Calculated properties

compound & space group & system & theory & remark & result \\
\hline
an extra Rh atom in amorphous ZrSiO4 & - & charge 0, mean over cells & r²SCAN & a learned potential made the glass & QTAIM charge of Rh at the transition state of migration 0.30 e; net spin moment at the transition state of migration 1 μ_B; d$_{min}$(Rh–X), X = any atom, migration saddle point 2.28 angstrom; strain energy of the glass at the transition state of migration 0.58 eV \\
hafnium nitride & Fm$\bar{3}$m & vacancy-mediated migration of rhodium, on N's site, paired with a vacancy of N & r²SCAN & - & net atomic charge of Rh from Bader analysis, lowest-energy state -1.92 e; Rh magnetic moment in the lowest-energy configuration 0 μ_B; ground-state relaxation volume 14.9 Å3; shortest Rh–Hf interatomic distance in the most stable configuration 2.44 angstrom \\
titanium disilicide & Cmcm & rhodium at an interstitial site & r²SCAN & - & partial charge on rhodium from Bader analysis -2.80 e; magnetic moment on the Rh atom 0 μ_B; relaxation volume 24.1 Å3; nearest Rh–Si separation 2.20 angstrom; nearest Rh–Ti separation 2.80 angstrom \\
an extra Rh atom in amorphous Na2Si2O5 & - & charge +1, mean over cells & r²SCAN & a learned potential made the glass & QTAIM charge of Rh at the transition state of migration 0.52 e; net spin moment at the transition state of migration 0.0 μ_B; d$_{min}$(Rh–X), X = any atom, migration saddle point 2.02 angstrom; strain energy of the glass at the transition state of migration 2.45 eV \\
clean Rh(111) & - & surface Rh atom (bonded to 9 Rh, and to N of the adsorbate; 0.1 Å above the adsorbate-free surface's top heavy atom) beside the adsorbed product of the step NH3 → NH2* + H* (NH3 dissociates at a bond to H), coverage 1.01 per nm² & r2SCAN on r2SCAN+rVV10 geometries & the product may have lower forms & Q$_{Bader}$ of Rh (ground state) 0.13 e; atoms-in-molecules (AIM) charge on Rh with the core vacancy present and its charge counted 0.00 e \\
Mo2C & Pbcn & Rh migration by the interstitial mechanism, axes a < c < b & r²SCAN & - & net atomic charge of Rh from Bader analysis, lowest-energy state -0.58 e; Rh magnetic moment in the lowest-energy configuration 0 μ_B; ground-state relaxation volume 16.3 Å3; shortest Rh–Mo interatomic distance in the most stable configuration 2.27 angstrom; shortest Rh–C interatomic distance in the most stable configuration 2.37 angstrom \\
IrSi & Pnma & Rh migration by the vacancy mechanism, starting from Rh on Si's site and a vacancy of Si, whose lowest pair has Rh moved to Ir's site, axes b < a < c & r²SCAN & - & net atomic charge of Rh from Bader analysis, lowest-energy state -0.60 e; Rh magnetic moment in the lowest-energy configuration 0 μ_B; ground-state relaxation volume -4.8 Å3; shortest Rh–Si interatomic distance in the most stable configuration 2.33 angstrom; shortest Rh–Ir interatomic distance in the most stable configuration 2.50 angstrom \\
Rh_i in amorphous Ta$_{2}$O$_{5}$ & - & charge +2, mean over cells' lowest sites & r²SCAN & a learned potential made the glass & atoms-in-molecules (AIM) charge on Rh 1.09 e; total spin magnetic moment 1 μ_B \\
Rh_i in amorphous LaAlO$_{3}$ & - & charge +1, mean over cells' lowest sites & r²SCAN & a learned potential made the glass & atoms-in-molecules (AIM) charge on Rh 0.45 e; total spin magnetic moment 0.0 μ_B \\
RuAl & Pm-3m & Rh migration by the vacancy mechanism, on Ru's site, paired with a vacancy of Ru & r²SCAN & - & Bader charge on Rh at the saddle point -1.99 e; Rh magnetic moment at the saddle point 0 μ_B; transition-state relaxation volume 1.7 Å3; minimum Rh-Al distance at the transition state 2.57 angstrom; minimum Rh-Ru distance at the transition state 2.90 angstrom \\
an extra Rh atom in amorphous GeO2 & - & charge +2, mean over cells' lowest sites & r²SCAN & a learned potential made the glass & atoms-in-molecules (AIM) charge on Rh 1.12 e; total spin magnetic moment 1 μ_B \\
Rh_i in amorphous GeSe & - & charge +1, mean over cells & r²SCAN & a learned potential made the glass; a saddle is unconfirmed & QTAIM charge of Rh at the transition state of migration -0.16 e; net spin moment at the transition state of migration 0.0 μ_B; d$_{min}$(Rh–X), X = any atom, migration saddle point 2.36 angstrom; strain energy of the glass at the transition state of migration 1.44 eV \\
Ni3Si & Pm-3m & Rh migration by the vacancy mechanism, on Ni's site, paired with a vacancy of Ni & r²SCAN & - & net atomic charge of Rh from Bader analysis, lowest-energy state -0.66 e; Rh magnetic moment in the lowest-energy configuration 0.05 μ_B; ground-state relaxation volume 1.1 Å3; shortest Rh–Si interatomic distance in the most stable configuration 2.40 angstrom; shortest Rh–Ni interatomic distance in the most stable configuration 2.49 angstrom \\
MoP & P-6m2 & Rh migration by the vacancy mechanism, on Mo's site, paired with a vacancy of Mo & r²SCAN & - & net atomic charge of Rh from Bader analysis, lowest-energy state -0.06 e; Rh magnetic moment in the lowest-energy configuration 0 μ_B; ground-state relaxation volume -2.9 Å3; shortest Rh–P interatomic distance in the most stable configuration 2.46 angstrom; shortest Rh–Mo interatomic distance in the most stable configuration 3.15 angstrom \\